| formula | case | theory | remark | result |
|---|---|---|---|---|
| clean Mo(110) | ordered monolayer of the carboxylic acid C19H38O2 (R-COOH → RCOO* + ½ H2, R = octadecyl) | rev-vdW-DF2 | this kind of calculation missed its lab check; at one density or more, a carboxylate has bent over, and binds through its carbon too | packing density with the lowest energy per molecule (out of 3.58, 4.09 and 4.77) 3.58 molecules/nm² |
| theta-Al2O3 | vacancy-vacancy pair (VO–VO), lowest-energy configuration for each charge state | r2SCAN | not checked against measurements | lowest principal value of the elastic dipole (positive if it expands the crystal) (charge +2, Fermi level at the valence band top) -2.0 eV; middle principal value of the elastic dipole (positive if it expands the crystal) (charge +2, Fermi level at the valence band top) 1.4 eV; highest principal value of the elastic dipole (positive if it expands the crystal) (charge +2, Fermi level at the valence band top) 7.5 eV |